copper indium tin phosphide (CuInSn₂P₄) in I4̄, neutral vacant In site, 32-atom host supercell, chemical potentials taken from the elemental phases | DFT-LDA (remark: doubtful: it includes the strain energy of another functional's geometry) | formation energy E_f: 3.2 eV
zinc-blende aluminum nitride, neutral Al-on-N antisite defect, 32-atom simulation cell, Al-rich chemical potentials | GGA-PBE | formation energy E_f: 8.5 eV
stannite-type Cu₂HgSnS₄, neutral vacant Sn site, 32-atom host supercell, chemical potentials taken from the elemental phases | PBE+D3(BJ) (remark: doubtful: it includes the strain energy of another functional's geometry) | formation energy E_f: 3.5 eV
thortveitite (scandium disilicate), neutral Sc-on-Si antisite defect, 33-atom host supercell, chemical potentials taken from the elemental phases | GGA-PBEsol | formation energy E_f: 2.7 eV
Zn2SSe in R3m, neutral S-on-Zn antisite (next to 1 S and 3 Se), 28-atom cell, from the pure elements | GGA-PBEsol | formation energy E_f: 3.4 eV
ThCr2Si2 in I4/mmm, neutral H interstitial, 25-atom cell, from the pure elements | r²SCAN (remark: doubtful: it includes the strain energy of another functional's geometry) | formation energy E_f: 0.7 eV
scandium indium nitride (ScInN₂) in P4/mmm, neutral vacant Sc site, 32-atom host supercell, chemical potentials taken from the elemental phases | DFT-LDA (remark: doubtful: it includes the strain energy of another functional's geometry) | formation energy E_f: 9.3 eV
LiGa in Fd-3m, neutral Ga vacancy, 32-atom cell, Li-rich | GGA-PBEsol (remark: doubtful) | formation energy E_f: 0.0 eV
HfZrO₄ (HZO) in Pmmn, neutral Zr-on-Hf antisite defect, 48-atom host supercell, chemical potentials taken from the elemental phases | GGA-PBEsol (remark: doubtful) | formation energy E_f: 0.0 eV
NbS₂ (niobium disulphide), neutral vacant Nb site in a sheet, 36-atom simulation cell, S-rich chemical potentials | DFT-LDA (remark: doubtful) | formation energy E_f: 1.4 eV
W₃MoS₃Se₅ in P3m1, neutral vacant Se site (site 5 of 5), 36-atom host supercell, chemical potentials taken from the elemental phases | rev-vdW-DF2 (remark: doubtful: it includes the strain energy of another functional's geometry) | formation energy E_f: 2.7 eV
gallium aluminum nitride (GaAlN₂) in P3m1, neutral vacant Al site, 36-atom host supercell, chemical potentials taken from the elemental phases | MACE-MPA-0 (machine-learned potential) | formation energy E_f: 8.3 eV